InGaZnO4 quenched into the amorphous state at 3 K ps⁻¹, H atom (neighbours In at 1.78 Å (which has 4 O), Ga at 1.88 Å (4 O); nearest O at 2.27 and 2.56 Å) at interstitial H (charge -1; as H on metal; nearest metals In at 1.8 Å, Ga at 1.9 Å, Ga at 2.5 Å, Ga at 2.8 Å and In at 3.8 Å) by HSE06 on r2SCAN geometries (remark: such values missed their lab check, which had only other elements; a learned potential made the glass; usually not the lowest form at this charge; includes a lasting rearrangement of the glass) => quadrupole coupling C_Q of ²H 0.060 MHz, field-gradient asymmetry η 0.34